Computed values

isolated Cu adatom on Ru(0001) with 25% Si in the top layer | DFT-PBEsol (remark: the same calculation in r2SCAN+rVV10 missed its lab check on metal adatoms; the added element's arrangement is assumed) | ΔE$_{ads}$ from the free atom (negative = exothermic) -3.407 eV
Co adatom on Cu(110) | RPBE (remark: the same calculation in r2SCAN+rVV10 missed its lab check on metal adatoms) | ΔE$_{ads}$ from the free atom (negative = exothermic) -2.979 eV
a single Cu adatom on Mo(110) under 3% of biaxial tension | DFT-PBEsol (remark: the same calculation in r2SCAN+rVV10 missed its lab check on metal adatoms) | ΔE$_{ads}$ from the free atom (negative = exothermic) -3.764 eV
a single Cu adatom on Ta(110) with W in a quarter of its top layer | RPBE (remark: the same calculation in r2SCAN+rVV10 missed its lab check on metal adatoms; the added element's arrangement is assumed) | ΔE$_{ads}$ from the free atom (negative = exothermic) -3.267 eV